Calculated properties

* InSc (P4/mmm, no. 123): optB86b-vdW average DOS within approximately ±0.4 eV of the Fermi level 0.888 states/eV per atom
* MgPd2Au (C2/m): SG4 average DOS within approximately ±0.4 eV of the Fermi level 0.609 states/eV per atom
* ordered FeRh3Al0.5Ga1.5 (I4mm, no. 107): r2SCAN meta-GGA average DOS within approximately ±0.4 eV of the Fermi level 0.424 states/eV per atom, electron spin polarization in an energy window around EF -44.02 %, frequency of the highest optical mode at Γ in the computed cell 322.4 cm-1, largest local magnetic moment (spin contribution) 3.439 Bohr magnetons, mixing energy relative to FeRh3Al2 and FeRh3Ga2 in the P4/mmm structure 0.349 meV per atom
* Cu2HgS2SeSnTe (Cm, no. 8): DFT-LDA average DOS within approximately ±0.4 eV of the Fermi level 0.164 states/eV per atom
* MnGa12 (Im-3): DFT (PBEsol) average DOS within approximately ±0.4 eV of the Fermi level 0.354 states/eV per atom, electron spin polarization in an energy window around EF 0.91 %, G_VRH 48.26 GPa, VRH-averaged elastic modulus E 119.5 GPa, C11 138.6 GPa, C12 44.98 GPa
* GeP2 (Pa-3, no. 205): SCAN+rVV10 average DOS within approximately ±0.4 eV of the Fermi level 0.235 states/eV per atom
* C2GaMo3 (P63/mmc, no. 194): SOGGA11 average DOS within approximately ±0.4 eV of the Fermi level 0.676 states/eV per atom
* Ga4Sr (Fmmm, no. 69): r2SCAN meta-GGA (remark: doubtful) average DOS within approximately ±0.4 eV of the Fermi level 0.193 states/eV per atom
* CsNSb (C2/m, no. 12): DFT-LDA average DOS within approximately ±0.4 eV of the Fermi level 0.646 states/eV per atom
* Co4AlIn2Ge (Pmmm): r2SCAN+rVV10 average DOS within approximately ±0.4 eV of the Fermi level 0.493 states/eV per atom, electron spin polarization in an energy window around EF -8.29 %, largest local magnetic moment (spin contribution) 0.885 Bohr magnetons
* HfSe3TeW (P3m1, no. 156): r2SCAN+rVV10 average DOS within approximately ±0.4 eV of the Fermi level 0.300 states/eV per atom, G_VRH 15.10 GPa, VRH-averaged elastic modulus E 40.18 GPa, C11 92.57 GPa, C12 65.59 GPa, C13 9.50 GPa
* PbPtS2Se2 (Imm2, no. 44): rev-vdW-DF2 average DOS within approximately ±0.4 eV of the Fermi level 0.221 states/eV per atom
* CGaSc2Zr (P4/mmm, no. 123): r2SCAN-L average DOS within approximately ±0.4 eV of the Fermi level 0.403 states/eV per atom
* NiS (Fm-3m, no. 225): BLYP average DOS within approximately ±0.4 eV of the Fermi level 0.812 states/eV per atom, frequency of the highest optical mode at Γ in the computed cell 258.3 cm-1
* Hf4ZrS9Te (P3m1), +1.5% uniaxial strain along [11-20]: r2SCAN+D3(BJ) average DOS within approximately ±0.4 eV of the Fermi level 0.183 states/eV per atom, E_strained − E_unstrained 1.989 meV per atom, uniaxial stress σ (positive in tension) 1.884 GPa
* IrRh2Si2 (C2/m, no. 12): rev-vdW-DF2 average DOS within approximately ±0.4 eV of the Fermi level 0.257 states/eV per atom, mixing energy relative to Ir3Si2 and Rh3Si2 in the P-3m1 structure -4.577 meV per atom
* Ga4LaMg2Ni4Y (C2/m, no. 12): DFT-LDA average DOS within approximately ±0.4 eV of the Fermi level 0.609 states/eV per atom
* AlZn3 (Pm-3m, no. 221): r2SCAN+SOC average DOS within approximately ±0.4 eV of the Fermi level 0.270 states/eV per atom
* ScNi2Zn (Immm): r2SCAN meta-GGA (remark: doubtful: the average over energy may be far from the value at the Fermi level itself, and can even change the other way) average DOS within approximately ±0.4 eV of the Fermi level 0.644 states/eV per atom
* Au4LaPd6Sr (Immm, no. 71): r2SCAN+SOC (remark: doubtful: the average over energy may be far from the value at the Fermi level itself, and can even change the other way) average DOS within approximately ±0.4 eV of the Fermi level 0.449 states/eV per atom
* In3GaAs2NSb (Cm): rVV10 average DOS within approximately ±0.4 eV of the Fermi level 0.208 states/eV per atom
* F3RbTa (Pm-3m, no. 221): WC (remark: doubtful: a missing or small moment may come from starting with too little spin, or none) average DOS within approximately ±0.4 eV of the Fermi level 0.944 states/eV per atom
* InLu (P4/mmm, no. 123): DFT (PBEsol) average DOS within approximately ±0.4 eV of the Fermi level 0.719 states/eV per atom, frequency of the highest optical mode at Γ in the computed cell 150.8 cm-1
* Al3Ca3CoCu2Sr3 (Cm, no. 8), at 1 GPa: r2SCAN+rVV10 average DOS within approximately ±0.4 eV of the Fermi level 0.832 states/eV per atom